Simulation summary

According to r2SCAN meta-GGA, TlCdRhCl6 (P312) (biaxial ε∥ = -0.5%, (10-10) plane) has a calculated band gap of 1.94 eV. At the DFT (PBEsol) level, Sc3AgGa5 (P-62m) shows a phonon-induced electrical resistivity parallel to the basal plane at 300 K of 61.84 uOhm cm, an e-ph resistivity at 300 K (I ∥ c) of 55.83 uOhm cm, an electron-phonon coupling parameter of 0.905 and an electron mean free path λ (300 K) of 4.265 nm.